At the r2SCAN-D4/SMD//B3LYP-D4 level, aqueous-phase silicon–oxygen bond scission by HF₂⁻ in silicon oxynitride modeled as the Si(NHSiH₃)(OSiH₃)(OH)-OSiH₃ cluster (explicit solvation by 3 further H2O, 1 mol dm⁻³ etchant, by an associative mechanism) (remark: this method missed its lab check; the change with temperature is unreliable) shows a log10 k (Eyring, per bond, k in s⁻¹, 80 °C, 1 M etchant) of 5.4. According to LAK on r2SCAN geometries, an O atom (bonded to 1 In and 3 Zn at 1.97 to 2.11 Å) in amorphous InGaZnO4 (cooled at 270 K/ps) (defect-free, quenched sample 6) (remark: such values missed their lab check; a learned potential made the glass) has a C_Q(¹⁷O) of 1.55 MHz. According to HSE06-D3(BJ)//r2SCAN+rVV10, the reaction O-H* + Hf(OtBu)4 → O-Hf(OtBu)3* + tBuOH (Hf(OtBu)4 = tetrakis(tert-butoxo)hafnium) at a full inhibitor layer of bis(dimethylamino)dimethylsilane (bound by SiMe2(NMe2)2 + H* → SiC4H12N* + C2H7N; 1.7 per nm²) on OH-terminated amorphous HfO₂ (6.7 OH nm⁻²) (slab cell with a surface area of 1.19 nm²) (remark: not checked against measurements; a surface atom is drawn up, over an unknown barrier; one patch of a glass that a learned potential made) has an adsorbed-product state energy with respect to the isolated reactants of 0.16 eV and a ΔE, separated reactants → separated products of 0.49 eV. According to rev-vdW-DF2, SiH₃SiH₂ adsorbed on Rh(111) already carrying 6.0 Cl adatoms per square nanometre (lateral cell area: 1.01 nm²) (remark: a bond is so stretched that an adsorbate may be little more than its pieces; an adsorbed state may be short-lived) has an adsorbate net charge from Bader charge analysis of 1.77 e, a work function change upon adsorption, ΔΦ of 0.11 eV and a top harmonic vibrational frequency of the adsorbed species of 2173 cm⁻¹. According to transition-state theory on HSE06-D3(BJ)//r2SCAN+rVV10, the reaction O-H* + SiH3(NMe2) → O-SiH3* + HNMe2 (first ligand exchange) on amorphous SiO₂ with a surface OH concentration of 4.1 per nm² (lateral cell area of 1.45 nm²) (remark: r2SCAN+rVV10 missed its lab check on barriers; a lower path may exist; one patch of a glass that a learned potential made; the products lie above the transition state) has a log10(rate/s⁻¹) per free site from the gas at 1 Torr, 300 °C of 4.6, a log10(rate/s⁻¹) per free site from the gas at 1 Torr, 400 °C of 3.9, a lg(k/s⁻¹), adsorbed state → TS, at 100 °C of 9.0, a lg(k/s⁻¹), adsorbed state → TS, at 200 °C of 9.6, a lg(k/s⁻¹), adsorbed state → TS, at 300 °C of 9.9 and a lg(k/s⁻¹), adsorbed state → TS, at 400 °C of 10.2. At the ωB97M-V/SMD//B3LYP-D4 level, TS2 for Si–O cleavage in Si(OSiH₃)₂(OH)-OSiH₃ (SiO₂ cluster model) by F⁻ in water (3 further explicit waters, etchant at 1 mol/L, associative path; at this point: Si-O breaks) shows a Si–O(leaving group) Wiberg bond index of 0.19, an intrinsic atomic orbital (IAO) charge on the Si center of 1.95 e and a q_IAO(leaving O) of -1.03 e. According to scalar-relativistic r2SCAN, an isolated pair of neutral He and Nb atoms (lowest electronic state found) has an E_HOMO at R = 0.3 Å of -4.57 eV, an E_HOMO at R = 0.35 Å of -4.19 eV, an E_HOMO at R = 0.4 Å of -3.80 eV, an E_HOMO at R = 0.45 Å of -3.53 eV, an E_HOMO at R = 0.5 Å of -3.35 eV and an E_HOMO at R = 0.6 Å of -3.11 eV. According to ωB97M-V//ωB97X-D3(BJ), the reaction Al(O₂CH)₃(g) → Al(O₂CH)₂(g) + O₂CH(g) (remark: not checked against measurements) has a BDE at 0 K of 6.18 eV. At the HSE06 hybrid DFT level, gold at an interstitial site (Auᵢ) in β-Si₃N₄ (space group P6₃/m) (ground-state structure at each charge state q) (remark: the supercell may bias an open shell's anisotropy; not checked against measurements) shows a CTL (+1/0) referenced to the valence band edge, cell volume changed hydrostatically by -1.5% of 3.309 eV, a CTL (+1/0) referenced to the valence band edge, cell volume changed hydrostatically by +1.5% of 3.284 eV, a defect level E(+1/0) − Ev, (001) biaxial strain of -2% of 3.309 eV, a defect level E(+1/0) − Ev, (001) biaxial strain of +2% of 3.263 eV, a CTL (+1/0) referenced to the valence band edge at -1% strain, uniaxial loading along [100] of 3.293 eV and a CTL (+1/0) referenced to the valence band edge at +1% strain, uniaxial loading along [100] of 3.287 eV. At the transition-state theory on PBEsol with r2SCAN+rVV10's prefactor level, a single W atom adsorbed at a close-packed step of Mo(110) (remark: the same calculation in r2SCAN+rVV10 missed its lab check on barriers) shows a hopping rate per path for step descent at 25 °C of 8.2e-20 s⁻¹, a hopping rate per path for step descent at 100 °C of 1.7e-13 s⁻¹, a hopping rate per path for step descent at 250 °C of 2.6e-06 s⁻¹ and a hopping rate per path for step descent at 400 °C of 0.025 s⁻¹. At the rev-vdW-DF2 level, cyclo[CCHCHCHCHCH] adsorbed on Mo/Si-terminated tetragonal MoSi2(110) shows a nearest-neighbour C_ads–Si_surf distance of 1.85 angstrom, a nearest-neighbour C_ads–Mo_surf distance of 2.38 angstrom, a nearest-neighbour H_ads–Mo_surf distance of 2.13 angstrom, a maximum C-C bond length within the adsorbate of 1.49 angstrom and a d(C–H) in the adsorbate of 1.15 angstrom. According to ωB97M-V//r2SCAN+rVV10, HCl adsorbed on AlN(10-10), with one NH2 on each top Al and one H on each top N (coverage 1.08 per nm², intact) (remark: not checked against measurements; at best metastable, as a reacted form is lower in r2SCAN+rVV10) has an adsorption energy E_ads (negative = exothermic) of -0.18 eV.